Simulation summary

| crystal | symmetry | theory | remark | energy of mixing from ScN and TiN in the Fm-3m structure [meV/atom] |
|---|---|---|---|---|
| TiScN2 | P4/mmm | GGA-PBE | doubtful | 27.59 |